{"compound": "Sn₃C₅", "space_group": "P4̄3m, #215", "method": "DFT-LDA", "enthalpy of formation [eV/atom]": 1.22}
{"compound": "TaTiW₂", "space_group": "Fm3̄m, #225", "method": "SevenNet-0 (machine-learned potential)", "enthalpy of formation [eV/atom]": -0.21}